First-principles data

We ran GGA-PBE on orthorhombic ordered Hf0.5Zr0.5O2 (Pmmn, orthorhombic) (biaxially strained by +0.8% in the (001) plane) and found that its a-axis length is 3.634 Å, its length of lattice vector b is 3.634 Å, its cell length c is 10.48 Å, its density ρ is 8.010 g/cm³, its average nearest-neighbour interatomic distance is 2.079 Å and its min. Hf–1NN distance is 2.074 Å.